BaPbSn2O6 (Amm2) (+1% biaxial strain in the (001) plane, other dimensions held) was studied in HSE06, where its calculated band gap equals 2.45 eV.
Within r2SCAN, tetragonal SrInMnO4 (I4mm) (remark: not the ground state) is found to have a calculated band gap of 0.00 eV.
rhombohedral ordered AlP0.5As0.5 (R3m) (uniaxially strained by -1.5% along [1-100]) was studied in GW (G₀W₀@PBE), where its calculated band gap equals 1.88 eV.
Within PBEsol, Co4GeSi3 (R3) (+1.5% uniaxial strain along [0001], other dimensions held) is found to have a calculated band gap of 0.00 eV.